[optPBE-vdW] PdTl2FBr3 (Amm2), S replacing Br (site 1 of 2), 1 in 12 (remark: doubtful: it includes the strain energy of another functional's geometry): substitution energy E_sub = 1.6 eV
[PBEsol] MgGa2Se2Te2 (P1), Al substituting for Mg, 1 in 5 (remark: doubtful): substitution energy E_sub = 1.6 eV
[r²SCAN+SOC] SnGeO4 (Pmmm), Sb substituting for Sn (site 2 of 2), 1 in 6 (remark: doubtful): substitution energy E_sub = 2.0 eV
[r2SCAN] TaBiSn2O6 (R3), Ga replacing Sn (site 2 of 2), 1 in 8 (remark: doubtful: it includes the strain energy of another functional's geometry): substitution energy E_sub = 0.6 eV
[rVV10] Sn3Zr2S5Se5 (P3m1), P replacing S (site 3 of 5), 1 in 15: substitution energy E_sub = 2.5 eV
[r²SCAN+SOC] AlZnPS (R3m), Ga replacing Zn, 1 in 16 (remark: doubtful): substitution energy E_sub = 1.8 eV
[HSE06] W3Se2Te4 (P-6m2), Sb replacing Se, 1 in 8 (remark: doubtful: it includes the strain energy of another functional's geometry): substitution energy E_sub = 2.0 eV
[r2SCAN] NiPt3Ti4Ge4 (P-4m2), Sb replacing Ge (4-fold site), 1 in 16: substitution energy E_sub = 0.8 eV
[LDA] AlB2-type ZrB2, Au replacing Zr, 1 in 8 (remark: doubtful: it includes the strain energy of another functional's geometry): substitution energy E_sub = 6.5 eV
[r²SCAN+rVV10] chalcopyrite-type CuPN2, Ir replacing Cu, 1 in 10: substitution energy E_sub = 3.9 eV
[r2SCAN] V2TiHfGe2 (I4mm), Ta replacing vanadium, 1 in 10: substitution energy E_sub = 0.2 eV
[PET-OMat-S (machine-learned potential)] LaPd6Bi (P4/mmm), Si substituting for Bi, 1 in 4: substitution energy E_sub = -0.4 eV